Calculated properties

CaSeTeY in R3m by HSE03 -> density of states within about 0.2 eV of the Fermi level 0.375 states/eV per atom, mean Fermi velocity 5.984 10⁵ m/s